Computed values

compound  system  theory  remark  result
amorphous indium-zinc oxide (1:5 In:Zn)  O atom (neighbours Zn at 1.94 Å (which has 3 O), Zn at 1.98 Å (4 O), Zn at 2.05 Å (4 O), Zn at 2.25 Å (3 O); 2.91 Å from the defect) at an O vacancy (charge 0; the missing O was bonded to 1 In and 3 Zn; nearest metals Zn at 1.5 Å, Zn at 2.0 Å, Zn at 2.4 Å, In at 2.5 Å and Zn at 3.1 Å), 1 eV broadening, energy scale calibrated to ZnO's measured peak  r²SCAN with half a core hole  not checked against measurements; a learned potential made the glass  O K-edge absorption intensity at the top of peak 1 of 2 (as a cross section) 0.94 Mb; peak absorption cross section at the oxygen K edge (2nd peak out of 2) 1.46 Mb
a-InGaZnO (In:Ga:Zn = 3:1:1)  O atom (neighbours Zn at 1.89 Å (which has 4 O), In at 2.19 Å (6 O), In at 2.21 Å (5 O), In at 2.27 Å (5 O); 3.0 Å from the defect) at an O vacancy (charge 0; the missing O was bonded to 3 In and 1 Zn; nearest metals In at 2.0 Å, In at 2.1 Å, Zn at 2.5 Å, In at 2.7 Å and Zn at 2.9 Å), 1 eV broadening, energy scale calibrated to ZnO's measured peak  r²SCAN with half a core hole  not checked against measurements; a learned potential made the glass; it may ionize in a larger cell  O K-edge absorption intensity at the top of peak 1 of 2 (as a cross section) 0.95 Mb; peak absorption cross section at the oxygen K edge (2nd peak out of 2) 1.02 Mb
amorphous gallium-zinc oxide (5:1 Ga:Zn)  O atom (neighbours Ga at 1.95 Å (which has 5 O), Ga at 1.97 Å (5 O), Ga at 2.09 Å (5 O), Zn at 2.21 Å (5 O)), defect-free, quenched sample 1, 1 eV broadening, energy scale calibrated to ZnO's measured peak  r²SCAN with half a core hole  not checked against measurements; a learned potential made the glass  O K-edge absorption intensity at the top of peak 1 of 3 (as a cross section) 1.13 Mb; peak absorption cross section at the oxygen K edge (2nd peak out of 3) 0.97 Mb; σ_abs at the 3rd of 3 O K-edge peaks 0.95 Mb
a-InGaZnO (In:Ga:Zn = 3:1:2)  O atom (neighbours In at 2.04 Å (which has 6 O), In at 2.08 Å (6 O), In at 2.19 Å (6 O)), defect-free, quenched sample 7, 1 eV broadening, energy scale calibrated to ZnO's measured peak  r²SCAN with a full core hole  not checked against measurements; a learned potential made the glass  O K-edge absorption intensity at the top of peak 1 of 2 (as a cross section) 1.16 Mb; peak absorption cross section at the oxygen K edge (2nd peak out of 2) 0.78 Mb
amorphous In-Ga-Zn oxide (In:Ga:Zn = 1:3:6)  O atom (neighbours Zn at 1.98 Å (which has 4 O), Zn at 1.99 Å (4 O), Zn at 2.01 Å (4 O), In at 2.18 Å (3 O); 1.54 Å from the defect) at an O vacancy (charge 0; the missing O was bonded to 1 In, 1 Ga and 2 Zn; nearest metals In at 1.6 Å, Ga at 1.9 Å, Zn at 2.1 Å, Zn at 2.1 Å and Zn at 3.5 Å), 1 eV broadening, energy scale calibrated to ZnO's measured peak  LAK with a full core hole on r²SCAN geometries  not checked against measurements; a learned potential made the glass  O K-edge absorption intensity at the top of peak 1 of 3 (as a cross section) 1.17 Mb; peak absorption cross section at the oxygen K edge (2nd peak out of 3) 0.49 Mb; σ_abs at the 3rd of 3 O K-edge peaks 0.43 Mb
amorphous indium-zinc oxide (1:2 In:Zn)  O atom (neighbours Zn at 1.89 Å (which has 3 O), Zn at 2.07 Å (4 O), In at 2.29 Å (6 O), In at 2.32 Å (5 O); 2.3 Å from the defect) at an O vacancy (charge 0; the missing O was bonded to 5 Zn; nearest metals Zn at 1.7 Å, Zn at 1.8 Å, Zn at 2.0 Å, Zn at 2.1 Å and Zn at 2.5 Å), 1 eV broadening, energy scale calibrated to ZnO's measured peak  r²SCAN with a full core hole  not checked against measurements; a learned potential made the glass; it may ionize in a larger cell  O K-edge absorption intensity at the top of peak 1 of 3 (as a cross section) 1.18 Mb; peak absorption cross section at the oxygen K edge (2nd peak out of 3) 0.57 Mb; σ_abs at the 3rd of 3 O K-edge peaks 0.50 Mb
amorphous In-Zn oxide (In:Zn = 1:1)  O atom (neighbours Zn at 1.95 Å (which has 4 O), Zn at 1.96 Å (4 O), In at 2.10 Å (3 O), In at 2.51 Å (5 O); 2.86 Å from the defect) at an O vacancy (charge 0; the missing O was bonded to 1 In and 2 Zn; nearest metals In at 1.2 Å, Zn at 1.8 Å, Zn at 1.8 Å, In at 3.4 Å and Zn at 3.5 Å), 1 eV broadening, energy scale calibrated to ZnO's measured peak  r²SCAN with half a core hole  not checked against measurements; a learned potential made the glass  O K-edge absorption intensity at the top of peak 1 of 5 (as a cross section) 0.93 Mb; peak absorption cross section at the oxygen K edge (2nd peak out of 5) 0.92 Mb; σ_abs at the 3rd of 5 O K-edge peaks 0.97 Mb; cross section at the 4th of 5 maxima in the O K-edge XANES 0.52 Mb; cross section at the 5th of 5 maxima in the O K-edge XANES 0.49 Mb
amorphous InGaZnO4 (cooled at 270 K/ps)  O atom (of a hydroxyl; neighbours Zn at 1.97 Å (which has 4 O), Zn at 2.06 Å (4 O), Ga at 2.10 Å (5 O); H at 0.984 Å; 0.98 Å from the defect) at interstitial H (charge +1; as a hydroxyl; nearest metals Zn at 2.3 Å, Zn at 2.5 Å, Ga at 2.7 Å, Ga at 3.0 Å and In at 3.0 Å), 1 eV broadening, energy scale calibrated to ZnO's measured peak  LAK with a full core hole on r²SCAN geometries  not checked against measurements; a learned potential made the glass  O K-edge absorption intensity at the top of peak 1 of 2 (as a cross section) 1.36 Mb; peak absorption cross section at the oxygen K edge (2nd peak out of 2) 1.00 Mb
a-InGaZnO (In:Ga:Zn = 2:3:1)  O atom (neighbours Ga at 1.91 Å (which has 5 O), Zn at 1.95 Å (4 O), Zn at 1.98 Å (4 O), In at 2.20 Å (6 O)), defect-free, quenched sample 3, 1 eV broadening, energy scale calibrated to ZnO's measured peak  LAK with a full core hole on r²SCAN geometries  not checked against measurements; a learned potential made the glass  cross-section at the top of the only O K-edge NEXAFS peak 1.20 Mb
a-InGaZnO (In:Ga:Zn = 4:2:3)  O atom (neighbours Zn at 2.03 Å (which has 4 O), Zn at 2.09 Å (4 O), In at 2.10 Å (6 O), In at 2.20 Å (6 O)), defect-free, quenched sample 5, 1 eV broadening, energy scale calibrated to ZnO's measured peak  r²SCAN with half a core hole  not checked against measurements; a learned potential made the glass  O K-edge absorption intensity at the top of peak 1 of 2 (as a cross section) 0.98 Mb; peak absorption cross section at the oxygen K edge (2nd peak out of 2) 1.24 Mb
amorphous indium-zinc oxide (1:3 In:Zn)  O atom (neighbours Zn at 1.91 Å (which has 4 O), Zn at 1.92 Å (4 O), In at 2.09 Å (6 O)), defect-free, quenched sample 6, 1 eV broadening, energy scale calibrated to ZnO's measured peak  r²SCAN with a full core hole  not checked against measurements; a learned potential made the glass  O K-edge absorption intensity at the top of peak 1 of 2 (as a cross section) 1.05 Mb; peak absorption cross section at the oxygen K edge (2nd peak out of 2) 0.87 Mb
amorphous indium-zinc oxide (5:1 In:Zn)  O atom (neighbours In at 2.07 Å (which has 5 O), In at 2.10 Å (6 O), In at 2.17 Å (6 O), In at 2.38 Å (6 O)), defect-free, quenched sample 4, 1 eV broadening, energy scale calibrated to ZnO's measured peak  r²SCAN with half a core hole  not checked against measurements; a learned potential made the glass  O K-edge absorption intensity at the top of peak 1 of 3 (as a cross section) 1.04 Mb; peak absorption cross section at the oxygen K edge (2nd peak out of 3) 0.81 Mb; σ_abs at the 3rd of 3 O K-edge peaks 0.88 Mb